DFT results

Sr4CaFe2O6S2 (P-4m2)
functional: r2SCAN
calculated band gap: 2.0 eV

monoclinic MnPd6Cu3 (P21/m)
functional: r2SCAN
calculated band gap: 0.0 eV

tetragonal TlBa2CuHgO5 (I4mm)
functional: HSE06
calculated band gap: 0.6 eV

orthorhombic MgMn2(PO4)2 (Amm2)
functional: HSE06
calculated band gap: 4.7 eV

monoclinic AgCuTiTe3 (C2/m)
functional: r2SCAN+rVV10
calculated band gap: 0.1 eV

triclinic C18H18Br2O10 (P-1)
functional: HSE06
calculated band gap: 3.7 eV

tetragonal RbK2OBr (P4/mmm)
functional: HSE06
calculated band gap: 1.9 eV

tetragonal CeMgPdSi2 (I-4m2)
functional: HSE06
calculated band gap: 0.0 eV

triclinic C7H17Cl3NOTa (P-1)
functional: HSE06
calculated band gap: 4.2 eV

Ga(NO2)(NO3)4 (C2)
functional: HSE06
calculated band gap: 3.7 eV

ZrCr2 (Cmcm)
functional: r2SCAN
calculated band gap: 0.0 eV

cubic yttrium fluoride (Pm-3m)
functional: HSE06
calculated band gap: 9.3 eV